Simulation summary

GGA-PBE gives CaMgF4 (Cmmm) a mean atomic volume of 13.8 Å³ per atom.
DFT-LDA gives Mg3PbO4 (I4mm) a mean atomic volume of 15.9 Å³ per atom.